First-principles data

[r2SCAN + Landauer transport] asymmetric CSL boundary of fcc Cu with an O interstitial, Σ75, 52.2°, (3 -4 0)/(2 -11 10), site ranked 13 of 96 by stability with a machine-learned interatomic potential (1 = most stable), 1.04 solute atoms/nm² (remark: this method missed its lab check on pure metals' clean boundaries; may depend on the cell's size; may not be converged): excess specific resistance relative to the clean boundary = 0.111 fΩ m², RA product = 0.307 fΩ m², mean reflection coefficient for electrons = 26.4 %, G/A (Landauer) = 0.8600 ×10¹⁵ S/m²